Simulation summary

| Crystal | Space group | Case | Method | Result |
|---|---|---|---|---|
| CdZn₄Te₅ | I4̄m2 | under 6 GPa | PBEsol | ΔV/V -9.354 % |
| Zr₂GeO₆ | I4/mmm | - | SevenNet-l3i5 (machine-learned potential) | ΔH_f -2.48 eV/atom |